{"formula": "NiCoYAs2", "sg": "#129", "xc": "SOGGA", "energy of formation [eV per atom]": -0.87}
{"formula": "HfBi2BaO6", "sg": "#146", "xc": "SCAN", "energy of formation [eV per atom]": -2.36}
{"formula": "Cu2SiTe3", "sg": "#44", "xc": "r2SCAN+SOC", "energy of formation [eV per atom]": -0.10}
{"formula": "Cu3Co2Mo3", "sg": "#155", "xc": "vdW-DF-cx", "remark": "doubtful: it includes the strain energy of another functional's geometry", "energy of formation [eV per atom]": 0.34}